First-principles data

Crystal  Space group  Functional  Remark  Result  experiment
scandium aluminum gallium nitride Sc3AlGaN5  Imm2  HSE06  -  energy of formation -1.47 eV/atom  -
ordered AuMg0.5Zn0.5  P4/mmm  PBEsol  -  volume 16.2 Å³/atom  -
AgInSe2 (AISe)  P42/m  PBEsol  doubtful: it relaxed to a cell whose proportions differ from the given one's by over 8%  computed band gap 1.99 eV  AgInSe2 (chalcopyrite, I-42d): band gap = 1.24 eV (300 K)
RhAgNiAl5 intermetallic  P3m1  HSE12s  -  computed band gap 0.00 eV  -